SrMg2P2 (P-3m1) was studied in PBEsol, where its harmonic average of the effective mass of holes over crystal directions equals 0.332 m₀.

Within r2SCAN, YLuZr2O7 (Imma) is found to have a mean atomic volume of 12.9 Å³/atom.

Within PBE, As (Pm-3m) is found to have a ⟨vF⟩ of 16.46 10⁵ m/s, a G_Hill of 37.28 GPa, a Young's modulus (Voigt–Reuss–Hill average) of 96.73 GPa, a C11 of 190.4 GPa, a C12 of 24.13 GPa and a C44 of 20.31 GPa. Experiment gives As (R-3m) a Young's modulus of 39 GPa.

Ag2CeYSe4 (C2/m) was studied in MACE-MPA-0 (machine-learned potential), where its mean atomic volume equals 25.1 Å³/atom.

ZnCl2 (R-3m) was studied in r2SCAN+D3(BJ)-ATM, where its lowest Γ-point phonon frequency excluding acoustic modes (imaginary reported as negative) equals 127.7 1/cm, its mean high-frequency relative permittivity equals 3.345, its mean long-wavelength refractive index equals 1.829 and its optical birefringence (extraordinary minus ordinary) equals -0.179. In the lab, ZnCl2 (α, I-42d) shows a refractive index of 1.713 (at 589 nm, higher of two principal indices).

Within SCAN, IrNi2Cu (Pmmm) is found to have a theoretical band gap Eg of 0.00 eV.

cubic SrHfO3 (Pm-3m) was studied in GW (G₀W₀@PBE), where its theoretical band gap Eg equals 5.44 eV. Experiment gives it a band gap of 6.1 eV (cubic perovskite).

Within SevenNet-l3i5 (machine-learned potential), GeHfO4 (P21/m) (uniaxial [100] strain of +3%, laterally clamped) (remark: doubtful) is found to have a total energy per atom referenced to zero strain of 9.193 meV per atom and a tension-positive uniaxial stress of 5.396 GPa.